Computed values

With HSE06, we obtain for TiVO4F·H2O (P1) a theoretical direct band gap of 3.72 eV.
Calculations on Li5InTe3 (P-3m1) with HSE06 yield a theoretical direct band gap of 1.95 eV and a theoretical band-gap energy (incl. SOC) of 0.82 eV.
With HSE06, we obtain for Cr2HfO8 (P-1) a theoretical direct band gap of 3.34 eV.
With r2SCAN+U, we obtain for CrRhO3 (R-3) a theoretical direct band gap of 1.95 eV.
Calculations on AgTaMo2S6 (Cmc21) with HSE06 yield a theoretical direct band gap of 1.32 eV.
Calculations on HgCdIn4Se8 (F-43m) with HSE06 yield a theoretical direct band gap of 0.87 eV and a theoretical band-gap energy (incl. SOC) of 0.61 eV.
With HSE06, we obtain for Ba2CrS4 (Pnma) a theoretical direct band gap of 1.69 eV and a theoretical band-gap energy (incl. SOC) of 1.50 eV.
Calculations on Ca2OSe (Pmmn) with HSE06 yield a theoretical direct band gap of 3.20 eV and a theoretical band-gap energy (incl. SOC) of 3.15 eV.
Calculations on chalcopyrite BeGeAs2 with HSE06 yield a theoretical direct band gap of 1.71 eV and a theoretical band-gap energy (incl. SOC) of 1.18 eV.
Calculations on CsCd2AsTe (P4/mmm) with r2SCAN+rVV10 yield a theoretical direct band gap of 1.52 eV.
Calculations on Ba2PbO2(SO4) (Cmc21) with HSE06 yield a theoretical direct band gap of 3.93 eV.
Calculations on GaAlN2 (P-4m2) with HSE06 yield a theoretical direct band gap of 3.65 eV, a theoretical band-gap energy (incl. SOC) of 3.65 eV, a crystallographic density D_x of 4.76 g cm⁻³ and an energy relative to competing phases of 22 meV per atom.
Calculations on Zn8P2SeS3Br2 (P-4) with HSE06 yield a theoretical direct band gap of 2.70 eV and a theoretical band-gap energy (incl. SOC) of 2.64 eV.
With HSEsol, we obtain for Sr2MgHfO5 (Ima2) a theoretical direct band gap of 5.37 eV, a crystallographic density D_x of 5.93 g cm⁻³ and an energy relative to competing phases of 67 meV per atom.
Calculations on KNdCl4 (P4/mmm) with HSE06 (remark: 4f levels left out) yield a theoretical direct band gap of 5.24 eV.
With HSE06, we obtain for HfTi2O6 (Fddd) a theoretical direct band gap of 4.06 eV.
With HSE06, we obtain for Fr2CaAt4 (I4/mmm) a theoretical direct band gap of 3.79 eV.
With HSE06, we obtain for NdAlO3 (R-3c) (remark: 4f levels left out) a theoretical direct band gap of 5.80 eV and a theoretical band-gap energy (incl. SOC) of 5.72 eV.
With HSE06, we obtain for Hg2Mo3Br8 (P-1) a theoretical direct band gap of 2.78 eV.
With HSE06, we obtain for GdY2Sc3O6(O2)3 (P1) a theoretical direct band gap of 5.56 eV.
Calculations on TiSi2N4 (P-3m1) with HSE06 yield a theoretical direct band gap of 2.74 eV.
Calculations on Li3Ag14IBr18 (Cm) with HSE06 yield a theoretical direct band gap of 1.96 eV.
With HSE06, we obtain for ordered inverse spinel Mg2SnO4 (P4122) a theoretical direct band gap of 4.90 eV.
Calculations on YMgSiO4F (C2/c) with HSE06 yield a theoretical direct band gap of 7.20 eV.